Task: estimate the r²SCAN result for the (111̄) surface plane of lanthanum fluoride molybdate (LaMoO₄F) in C2/m (terminated by O over MoO and O, from the bulk band edges).
Answer: conduction band minimum below the vacuum level 5.02 eV

Q: What does r²SCAN give for the (100) surface of ZrFe4Si2 in Pnnm (ending in half a plane of Zr over Fe)?
A: The sphere-integrated magnetic moment of the topmost iron atoms is 2.73 Bohr magnetons.

Task: estimate the r2SCAN with HSE06 band edges result for a Bi-on-Ba antisite in monoclinic Ba₂BiSbO₆ (remark: further charges may be stable).
Answer: unpaired electron number in the q = +1 state 0.00 and unpaired electron number in the q = 0 state 1

Task: estimate the r²SCAN result for a neutral Sn-site vacancy in ordered Sn₀.₂₅Ge₀.₅Si₀.₂₅ in I4̄2d (Sn-rich).
Answer: change in total magnetic moment 0.0 Bohr magnetons

Q: What does r²SCAN give for the (111) surface of VW3 in Fm-3m (ending in W over W and W)?
A: The electron work function is 4.24 eV.

Task: estimate the HSE result for the (010) surface of Ba4Mg(CN2)4F2 in P21/c (ending in half a plane of N over 2 Ba, from the bulk band edges).
Answer: conduction band minimum below the vacuum level 0.35 eV

Q: What does r²SCAN give for the (010) surface plane of orthorhombic lanthanum lutetium oxide (terminated by half a plane of LaO over O)?
A: The La surface-atom displacement along the outward normal, referenced to the slab center is -0.12 Å and the O surface-atom displacement along the outward normal, referenced to the slab center is -0.05 Å.

Task: estimate the r2SCAN with HSE06 band edges result for interstitial O in Ca3(BO3)2 in R-3c.
Answer: unpaired electron number in the q = +1 state 1, unpaired electron number in the q = 0 state 0.00, unpaired electron number in the q = -1 state 1 and unpaired electron number in the q = -2 state 0.00

Task: estimate the r2SCAN+rVV10 with HSE06 band edges result for the Cd self-interstitial in ordered Mg₀.₅Cd₀.₅Te in P4̄m2 (remark: further charges may be stable).
Answer: unpaired electron number in the q = +2 state 0.00, unpaired electron number in the q = +1 state 1 and unpaired electron number in the q = 0 state 0.00

Q: What does DD-RSH-CAM give for Al at the Be position in CdBeS₂ in I4̄2d (remark: further charges may be stable)?
A: The E(+/-) - E_VBM is 3.94 eV and the E_CBM - E(+/-) is 0.13 eV.

Q: What does r²SCAN give for the (110) surface plane of Sr₄Fe₃RuO₁₂ in P4/mmm (terminated by Fe₃RuO₈ over Sr₄O₄)?
A: The electron work function is 5.77 eV.

Q: What does r²SCAN give for the (001) surface plane of YPt₂Si₂ in P4/nmm (terminated by Y over Pt and, on the other side, terminated by Si over 2 Pt)?
A: The mean specific surface energy is 1.75 J/m² and the mean direction-averaged surface stress (tensile positive) is 0.0 N/m.

Task: estimate the HSE result for the (101̄1) surface plane of 9R-barium manganite (terminated by half a plane of BaO over Ba, from the bulk band edges).
Answer: conduction band minimum below the vacuum level 1.63 eV

Task: estimate the HSE result for niobium disulfide (NbS₂) in R3m (layer: kind 1 of 3).
Answer: calculated monolayer band gap 0.69 eV

Q: What does DD-RSH-CAM give for Li at the Zn position in Zn₃Te₂Se in Cc (4a site at (0, 0.08, 0))?
A: The E(0/-) - E_VBM is 0.06 eV and the E_CBM - E(0/-) is 2.67 eV.

Q: What does r²SCAN give for the (112̄2) surface plane of HoHSe in P6̄m2 (terminated by HoHSe over HoHSe, from the bulk band edges) (remark: 4f levels left out)?
A: The E_vac − E_VBM is 4.32 eV.

Task: estimate the r²SCAN result for the (010) surface of AgPtF5 in C2/c (ending in 2 F over Ag, from the bulk band edges).
Answer: E_vac − E_VBM 7.18 eV

Task: estimate the HSE result for the (110) surface plane of ordered Mg₀.₂₅Hg₀.₇₅Se in I4̄2m (terminated by MgHgSe₂ over Hg₂Se₂, from the bulk band edges).
Answer: E_vac − E_VBM 5.96 eV

Q: What does r²SCAN give for the vacancy-F pair (V(La)–F(O)) in A-type lanthana (remark: the host may rearrange around F_O–v_La(0); F_O–v_La can rearrange into a lower defect)?
A: The metastable E(0/-) - E_VBM is 0.97 eV.

Q: What does DD-RSH-CAM give for interstitial H in InGeTe3 in R-3?
A: The E(+/-) - E_VBM is 0.97 eV and the E_CBM - E(+/-) is 0.26 eV.

Task: estimate the r²SCAN result for the (100) surface of YWN3 in P21/m (ending in N over Y).
Answer: surface energy per unit area 1.39 J/m²

Task: estimate the r²SCAN result for the (101̄0) surface plane of HoCuSi in P6₃/mmc (terminated by half a plane of Ho over CuSi).
Answer: surface energy per unit area 1.99 J/m²

Q: What does r2SCAN with HSE06 band edges give for the Na self-interstitial in sodium thioarsenite (Na₃AsS₃) in P2₁3 (at the chemical potential limit most favorable to the defect) (remark: further charges may be stable)?
A: The formation energy with the Fermi level at midgap is 1.52 eV.

Task: estimate the HSE result for the (0001) surface plane of NiIrF₆ in P3̄1c (terminated by 3 F over Ir, from the bulk band edges).
Answer: E_vac − E_VBM 9.87 eV

Task: estimate the r2SCAN with HSE06 band edges result for Mn on Mg's site in CaMgGe2O6 in C2/c (in the growth that favours it most).
Answer: defect formation energy at the valence band maximum (q = +2) -4.71 eV, defect formation energy at the valence band maximum (q = +1) -2.90 eV and defect formation energy at the valence band maximum (q = 0) -0.03 eV

Q: What does HSE give for Al vacancy in InAl7N8 in Cm (site 2a at 0.09 0 0.67)?
A: The E(2-/3-) - E_VBM is 2.58 eV and the E_CBM - E(2-/3-) is 1.97 eV.

Task: estimate the r2SCAN with HSE06 band edges result for N at the O position in Na₂HfSi₂O₇ in P1̄ (2i site at (0.22, 0.61, 0.83)) (remark: further charges may be stable).
Answer: unpaired electron number in the q = 0 state 1 and unpaired electron number in the q = -1 state 0.00

Task: estimate the r²SCAN result for the (110) surface plane of YZn₁₂ in I4/mmm (terminated by half a plane of Zn over 2 Zn and 2 Zn).
Answer: electron work function 4.29 eV

Q: What does r2SCAN+rVV10 give for BaGa in R3̄m?
A: The calculated monolayer band gap is 0.00 eV.

Task: estimate the r2SCAN with HSE06 band edges result for a Cu-site vacancy in Cu₂InAlS₄ in I4̄2m (at the chemical potential limit most favorable to the defect).
Answer: defect formation energy at the valence band maximum (q = 0) 0.79 eV and defect formation energy at the valence band maximum (q = -1) 0.93 eV

Task: estimate the r2SCAN+U result for the (101̄0) surface plane of SrNiF₆ in R3̄m (terminated by F (out of 3 F) over 2 F (out of 3 F) and SrNi, from the bulk band edges).
Answer: E_vac − E_VBM 9.87 eV

Q: What does r²SCAN give for the (001) surface plane of CaCo₂As₂ in I4/mmm (terminated by half a plane of Ca over As)?
A: The electron work function is 1.92 eV.